Computed values

DFT-PBEsol run on TaNi (No. 123) finished: elastic tensor component C13 = 181.2 GPa, elastic tensor component C33 = 316.0 GPa, elastic tensor component C44 = 113.0 GPa, Poisson's ratio from the Hill-averaged bulk and shear moduli = 0.380, longitudinal sound speed in the polycrystalline material = 4.591 km s⁻¹, v_t (polycrystal) = 2.017 km s⁻¹